Simulation summary

| compound | space group | case | functional | remark | smallest-magnitude principal value of the ¹³⁹La hyperfine tensor [MHz] | intermediate-magnitude principal value of the HFC tensor A(¹³⁹La) [MHz] | largest-magnitude principal value of the HFC tensor A(¹³⁹La) [MHz] |
|---|---|---|---|---|---|---|---|
| hexagonal La2O3 | P-3m1 | Ge on La's site next to Ge on La's site, charge -1, spin 1/2, about C1 symmetry, nucleus: La with 7 O at 2.33 to 2.88 Å, 3.81 Å from the atom with the most spin | HSE06 | this charge is never the stable one; the isotropic part lacks core polarization | 42.2 | 42.5 | 51.3 |